amorphous GaZnO_x (Ga/Zn = 1/5), Zn atom (bonded to 4 O; 2.80 Å from the defect) at interstitial H (charge +1; as a hydroxyl; nearest metals Zn at 2.5 Å, Zn at 2.5 Å, Zn at 2.6 Å, Zn at 2.8 Å and Zn at 2.9 Å) by r2SCAN (remark: such values missed their lab check; a learned potential made the glass; includes a lasting rearrangement of the glass) => ⁶⁷Zn quadrupole coupling constant (C_Q) -11.9 MHz, quadrupolar asymmetry parameter ηQ 0.84
amorphous InZnO_x (In/Zn = 1/3), Zn atom (bonded to 4 O; 3.24 Å from the defect) (the lower in coupling of 2 such) at an O vacancy with one H 2.2 Å away (charge -1; as H on metal; the missing O was bonded to 1 In and 3 Zn; the metals nearest to the vacant site are Zn at 1.6 Å, In at 1.9 Å, Zn at 2.1 Å, Zn at 2.2 Å and Zn at 3.2 Å) by LAK on r²SCAN geometries (remark: such values missed their lab check; a learned potential made the glass; the structure isn't a minimum in HSE06; it may ionize in a larger cell; metals trap two of the electrons, and in HSE06 such forms are almost never as stable as charge +1; the sign means little, as η is near 1) => ⁶⁷Zn quadrupole coupling constant (C_Q) -26.4 MHz
amorphous InZnO_x (In/Zn = 1/5), Zn atom (bonded to 4 O at 1.98 to 2.03 Å), undefected host, quenched structure no. 5 by r²SCAN with semicore states (remark: such values missed their lab check; a learned potential made the glass) => ⁶⁷Zn quadrupole coupling constant (C_Q) 22.5 MHz
amorphous GaZnO_x (Ga/Zn = 1/1), Zn atom (bonded to 3 O and 1 H; to 3 O without the defect; 1.69 Å from the defect) at an O vacancy holding two H (charge +2; as one H on metal and a hydroxyl; the missing O was bonded to 2 Ga and 1 Zn; nearest metals Zn at 1.7 Å, Ga at 1.8 Å, Ga at 3.0 Å, Ga at 3.1 Å and Ga at 3.6 Å) by LAK on r²SCAN geometries (remark: such values missed their lab check; a learned potential made the glass; includes a lasting rearrangement of the glass) => ⁶⁷Zn quadrupole coupling constant (C_Q) -31.0 MHz